Simulation summary

Crystal & System & Functional & Remark & Result \\
\hline
amorphous phase of In-Ga-Zn-O with 1:2:1 cation stoichiometry & O atom (neighbours Ga at 1.85 Å (which has 5 O), Zn at 1.93 Å (5 O), In at 2.06 Å (6 O)), quenched structure 8, no defects, broadening of 1 eV, energy axis shifted so the ZnO peak matches experiment & LAK with a full core hole on r2SCAN geometries & not checked against measurements; a learned potential made the glass & peak cross-section of the O K-edge absorption (1st of 2 peaks) 1.09 Mb; peak cross-section of the O K-edge absorption (2nd of 2 peaks) 0.39 Mb \\
amorphous In-Zn-O with In:Zn = 2:1 & O atom (neighbours In at 2.17 Å (which has 5 O), In at 2.18 Å (4 O), In at 2.26 Å (6 O), In at 2.30 Å (6 O); 3.77 Å from the defect) at an O vacancy (charge 0; the missing O was bonded to 2 In and 1 Zn; nearest metals In at 1.5 Å, In at 1.9 Å, Zn at 2.1 Å, Zn at 3.6 Å and In at 3.6 Å), 1 eV broadening applied, energy calibrant: measured ZnO peak & r2SCAN with a full core hole & not checked against measurements; a learned potential made the glass; includes a lasting rearrangement of the glass & peak cross-section of the O K-edge absorption (1st of 2 peaks) 1.03 Mb; peak cross-section of the O K-edge absorption (2nd of 2 peaks) 0.81 Mb \\
amorphous Ga-Zn-O with Ga:Zn = 1:1 & O atom (neighbours Ga at 1.85 Å (which has 4 O), Zn at 1.93 Å (4 O), Zn at 2.09 Å (3 O), Zn at 2.13 Å (3 O); 3.22 Å from the defect) at an O vacancy (charge 0; the missing O was bonded to 1 Ga and 3 Zn; nearest metals Zn at 1.5 Å, Zn at 1.6 Å, Zn at 1.9 Å, Ga at 1.9 Å and Zn at 3.7 Å), 1 eV broadening applied, energy calibrant: measured ZnO peak & r2SCAN with half a core hole & not checked against measurements; a learned potential made the glass & peak cross-section of the O K-edge absorption (1st of 3 peaks) 0.78 Mb; peak cross-section of the O K-edge absorption (2nd of 3 peaks) 1.39 Mb; peak cross-section of the O K-edge absorption (3rd of 3 peaks) 0.71 Mb \\
amorphous In-Zn-O with In:Zn = 5:1 & O atom (neighbours In at 2.05 Å (which has 4 O), In at 2.07 Å (5 O), In at 2.11 Å (5 O); 2.75 Å from the defect) at an O vacancy (charge 0; the missing O was bonded to 3 In; nearest metals In at 1.9 Å, In at 2.5 Å, In at 2.5 Å, In at 3.1 Å and In at 3.3 Å), 1 eV broadening applied, energy calibrant: measured ZnO peak & r2SCAN with a full core hole & not checked against measurements; a learned potential made the glass; it may ionize in a larger cell & peak cross-section of the O K-edge absorption (1st of 4 peaks) 0.80 Mb; peak cross-section of the O K-edge absorption (2nd of 4 peaks) 0.91 Mb; peak cross-section of the O K-edge absorption (3rd of 4 peaks) 0.59 Mb; peak cross-section of the O K-edge absorption (4th of 4 peaks) 0.35 Mb \\